First-principles data

Task: estimate the hybrid DFT (HSE06) result for CdAs2 (space group I4122) (-2.25% uniaxial strain parallel to [110]).
Answer: mean transverse strain 0.421 %

Task: estimate the hybrid DFT (HSE06) result for Ga5AlP2As4 (space group R3) (+2.4% uniaxial strain parallel to [1-100]).
Answer: mean transverse strain -0.523 %